Computed values

Crystal, System, Method, Remark, ⁶⁷Zn quadrupolar coupling constant C_Q [MHz]
amorphous InGaZnO4 of low density (4.75 g/cm³), "Zn atom (bonded to 4 O; 3.75 Å from the defect) at an O vacancy (charge 0; the missing O was bonded to 2 Ga and 1 Zn; nearest metals Ga at 2.1 Å, Ga at 2.4 Å, Zn at 2.6 Å, In at 3.6 Å and In at 3.6 Å)", HSE06 on r2SCAN geometries, such values missed their lab check; a learned potential made the glass, 27.2